Simulation summary

[r2SCAN meta-GGA] Co₂LaSiP [I4mm, no. 107], (100) surface, 7.9 Å film (remark: doubtful): surface energy = 1.51 J/m2
[DFT (PBEsol)] InSrP [P4/nmm, no. 129]: density of states within about 0.4 eV of the Fermi level = 0.307 states/eV per atom, shear modulus (Hill average) = 25.20 GPa, Young's modulus (Hill average) = 62.42 GPa, elastic constant C11 = 74.46 GPa, elastic constant C12 = 37.23 GPa, elastic constant C13 = 10.46 GPa
[r2SCAN meta-GGA] PdAs2O6 [P-31m], (11-20) surface, 7.4 Å film (remark: doubtful: the cells may differ in a second way, such as a distortion that only some of them made, so their differences needn't come from the stated change): surface energy = 0.96 J/m2
[r²SCAN+rVV10+SOC] InPt₃ [C2/m, no. 12], Pb_In center, 1 in 8: density of states within about 0.4 eV of the Fermi level = 0.573 states/eV per atom